First-principles data

Q: What does DFT (PBE) give for Al2AsSb (R3m) (+2% biaxial strain in the (11-20) plane, other dimensions held)?
A: The strain energy is 8.557 meV per atom and the average in-plane stress (tensile positive) is 2.551 GPa.